A Si substitutional on As in MgBaAsF (space group No. 129) (substitution level 1/8) was studied in GGA-PBEsol, where its ΔE_sub equals 2.49 eV.

Within r2SCAN meta-GGA, a neutral Al vacancy (site 2 of 3) in PtCuAl6 (space group Pmmm) (32-atom cell) is found to have a density of states within about 0.4 eV of the Fermi energy of 0.360 states/eV per atom.

Within PBEsol+DMFT, NiLaSiN (space group No. 129) is found to have a largest screened d-shell local moment in the paramagnetic phase of 0.069 Bohr magnetons, a largest instantaneous d-shell magnetic moment of 0.985 Bohr magnetons and a quasiparticle mass renormalization of 1.139.

Within SevenNet-l3i5 (machine-learned potential), V2CoNi5 (space group I4/mmm) is found to have a Hill shear modulus of 69.47 GPa, an aggregate Young's modulus Y (VRH) of 189.4 GPa, a highest zone-center phonon frequency of the computed cell of 296.7 cm-1, a ΔH_mix relative to VCo3 (Pm-3m) and VNi3 (Pm-3m) of 7.467 meV/atom, a Poisson's ratio (Voigt–Reuss–Hill average) of 0.364 and a longitudinal wave speed cL in a polycrystal of 6.202 km s⁻¹.

Within r2SCAN meta-GGA, ordered W0.75Mo0.25Ge0.5Si1.5 (space group No. 12) is found to have a unit-cell parameter a of 8.533 angstrom, a length of lattice vector b of 3.238 angstrom and a c of 12.53 angstrom.

Within GGA-PBEsol, In6Al4P7NAs2 (space group Pm) is found to have an E_f of -0.25 eV atom⁻¹.

Within r2SCAN+rVV10, Al substituting for Ge (site 2 of 3) in TiGe3O8 (space group Pmmm) (1 in 9) is found to have a theoretical widest DOS gap near the Fermi level EF of 1.803 eV and a theoretical energy gap between occupied and unoccupied states of 0.000 eV.

Within rev-vdW-DF2, an Ir substitutional on Rh in In3Rh2Sc3 (space group No. 189) (substitution level 1/6) (remark: doubtful: it includes the strain energy of another functional's geometry) is found to have a ΔE_sub of -0.01 eV.

Within r2SCAN meta-GGA, an As substitutional on Sb in IrZr6Sb2 (space group No. 189) (25% As doping) is found to have a density of states within about 0.4 eV of the Fermi energy of 0.732 states/eV per atom.

The (110) surface of Ti3GeC (space group No. 63) (slab thickness = 6.0 Å) was studied in HSE06 hybrid DFT, where its density of states within about 0.2 eV of the Fermi energy equals 0.399 states/eV per atom.

MoSnO4 (space group No. 109) was studied in PET-OMat-S (machine-learned potential) (remark: not the ground state), where its atomic volume equals 12.3 Å3/atom.

A neutral Cd antisite on the Zn site in ordered Cd0.75Zn0.25S0.5Se0.5 (space group No. 35) (32-atom supercell, referenced to the pure elements) was studied in GGA-PBEsol, where its E_f equals 0.25 eV.